When In-substituted polar orthorhombic HfO₂ with In on 18.8% of cation sites and 4.69% of the O sites vacant to compensate it (stress-free, Hf₂₆In₆O₆₁ SQS supercell, one configuration) is calculated with r²SCAN+rVV10, the average Z*_Born(In) is 3.54 e, the average Z*_Born(Hf) is 5.12 e and the average Z*_Born(O) is -2.53 e.